First-principles data

At the RPBE//rev-vdW-DF2 level, atomic H coadsorbed with 8.9 preadsorbed O atoms per nm² on Ru(101̄5) (slab area 1.35 × 10⁻¹⁴ cm² per cell) (remark: the same calculation in rev-vdW-DF2 missed its lab check on clean surfaces; the search may have missed a lower arrangement of the layer) shows a formation energy referenced to gas-phase H₂ of -0.01 eV and a ΔE_ads relative to the clean surface (positive = weaker adsorption) of 0.52 eV.